Simulation summary

CoMn3 (#194) by LDA (VWN) -> theoretical band gap 0.00 eV
CdC2N2S2 (#15) by r2SCAN meta-GGA -> mean distance from Cd to its 4 nearest neighbours 2.415 Å
(001)-oriented FeMn2 surface (#15), 7.8 Å film by MEAM (force field) -> surface energy 1.55 J/m²
(100)-oriented CoRh2Mo surface (#139), 3.8 Å film by r2SCAN meta-GGA -> surface energy 2.75 J/m²
Sb2STe2 (#8), Br-on-S substitution (BrS) (3-fold site), 1 in 6 by DFT-LDA (remark: doubtful: it includes the strain energy of another functional's geometry) -> substitution energy -0.42 eV
(100)-oriented Sc4Ge2O surface (#139), 6.2 Å film by DFT (PBEsol) -> density of states within about 0.2 eV of the Fermi level 1.060 states/eV per atom
wurtzite zinc oxide (#186), H-on-O substitution (HO), 1 in 24 by SCAN+rVV10 (remark: doubtful: it includes the strain energy of another functional's geometry) -> substitution energy 4.80 eV
Mn3V4GdO12 (#204), Ni-on-Mn substitution (Ni_Mn), 1 in 6 by DFT (PBEsol) -> density of states within about 0.4 eV of the Fermi level 0.679 states/eV per atom, spin polarisation near the Fermi level 13.78 %, net spin moment of the cell 47.49 μB, largest spin moment on one atom 6.916 μB